| Formula | Symmetry | System | Method | Result |
|---|---|---|---|---|
| IrRhSi<sub>2</sub> | P2<sub>1</sub>/m, #11 | (1+1) SL | PBEsol | atomic volume 13.7 A^3/atom |
| Ca<sub>2</sub>In<sub>2</sub>S<sub>5</sub> | - | two-dimensional structure, 2L, θ = 180°, S atop S | r2SCAN+D3(BJ) | interlayer binding energy E<sub>b</sub> of the two sheets 0.147 J/m2 |